Simulation summary

An O atom (neighbours In at 2.07 Å (which has 4 O), Zn at 2.12 Å (4 O), In at 2.14 Å (5 O), In at 2.18 Å (5 O); 2.53 Å from the defect) at an O vacancy holding one H (charge +1; as H on metal; the missing O was bonded to 1 In, 1 Ga and 1 Zn; nearest metals Ga at 1.7 Å, Zn at 2.0 Å, In at 2.3 Å, Ga at 2.8 Å and Ga at 3.3 Å) in amorphous InGaZnO4 of low density (5.53 g/cm³) was studied in HSE06 ΔSCF on r2SCAN geometries (remark: not checked against measurements; a learned potential made the glass; includes a lasting rearrangement of the glass; without the cell's charged background, about 0.2 eV higher per unit of positive charge), where its XPS chemical shift ΔE$_{b}$ of the O 1s level relative to its mean in the defect-free film equals 0.51 eV.